Within r²SCAN+U, monoclinic F₈NpPu₂ (C2/m) is found to have a net moment of 1.36 μB per atom. VNiRh6 (I4/mmm) was studied in r2SCAN, where its net moment equals 0.00 μB per atom. Within r²SCAN+rVV10, trigonal AgBr₆Cs₂Pu (P3̄m1) is found to have a net moment of 0.50 μB per atom. tetragonal F₄Tl₂V (I4/mmm) was studied in r²SCAN+U, where its net moment equals 0.00 μB per atom. Sr2MnN2 (C2/m) was studied in r2SCAN, where its net moment equals 0.00 μB per atom. hexagonal CGd₅Si₃ (P6₃/mcm) was studied in r2SCAN, where its net moment equals 0.00 μB per atom. Sr3Pb3Cu3O8Cl (Pm) was studied in r²SCAN+rVV10, where its net moment equals 0.00 μB per atom. Within r2SCAN, triclinic Pd₃Pt₂Rh₂ (P1̄) is found to have a net moment of 0.64 μB per atom.